Calculated properties

Within mBEEF, the (11-20) facet of rhombohedral SrNiSi2 in R3m (5.8 Å thick layer) is found to have a workfunction of 3.41 eV.
KLi6BiO6 in R-3m was studied in DFT-HSE06, where its calculated E_LUMO − E_HOMO equals 3.188 eV.
Within r2SCAN+SOC, the (100) facet of tetragonal YPd2Si2 in I4/mmm (10.2 Å thick layer) is found to have a surface energy per unit area of 1.68 J m⁻².
Within MACE-MPA-0 (machine-learned potential), Si2GeO6 in C2 is found to have an average volume per atom of 13.6 Å3/atom.
Within WC, I substituting for S (site 1 of 5) in a sheet of TiMo2S5Se (1 in 15) (remark: doubtful) is found to have a workfunction of 5.55 eV.
The (100) surface of BaMn2Bi2 in I4/mmm (6.8 Å film) was studied in DFT-r2SCAN (remark: not the ground state; doubtful: it includes the strain energy of another functional's geometry), where its surface energy per unit area equals 0.80 J m⁻².
Within DFT-HSE06, the O_N defect in tetragonal Ca2BeN2 in I4/mmm (substitution level 1/10) (remark: doubtful) is found to have a total magnetic moment per cell of 0.250 μ_B and a largest atomic spin magnetic moment of 0.009 μ_B.
A two-dimensional (2D) nanosheet of monoclinic HfSbSe4 in C2/m (4 layers thick) was studied in r2SCAN+D3(BJ) (remark: doubtful), where its workfunction equals 5.76 eV.
Within DFT-r2SCAN, the Rb_Ba defect in monoclinic BaSr2SnN in P2/m (substitution level 1/6) (remark: doubtful: it includes the strain energy of another functional's geometry) is found to have a substitution energy E_sub of 2.21 eV.
Within PET-OMat-S (machine-learned potential), orthorhombic VCu3O6 in Cmc21 is found to have a lowest zone-center optical phonon frequency (negative if imaginary) of 64.05 cm⁻¹.
Within DFT-HSE06, the (100) facet of tetragonal Ba2Fe2OSe2F2 in I4/mmm (4.1 Å thick layer) is found to have a valence band maximum below the vacuum level of 5.00 eV.
monoclinic Zr3TaAl2C2 in Cm was studied in SevenNet-0 (machine-learned potential), where its E_f equals -0.66 eV atom⁻¹.